Calculated properties

| formula | case | functional | remark | core-level Ga 2p binding-energy shift (relative to its element's mean in the defect-free film) [eV] |
|---|---|---|---|---|
| amorphous InGaZnO4 cooled from the melt at 3 K/ps | Ga atom (with a share of the trapped electrons; neighbours O at 1.87, 1.87 and 1.98 Å; nearest metal In at 2.60 Å; 1.51 Å from the defect) at an O vacancy holding one H (charge -1; as H on metal; the missing O was bonded to 2 In and 1 Ga; nearest metals Ga at 1.5 Å, In at 1.8 Å, In at 2.3 Å, Zn at 3.1 Å and Zn at 3.2 Å) | r²SCAN ΔSCF | not checked against measurements; a learned potential made the glass; it may ionize in a larger cell; metals trap two of the electrons, and in HSE06 such forms are almost never as stable as charge +1; without the cell's charged background, about 0.2 eV higher per unit of positive charge | -0.56 |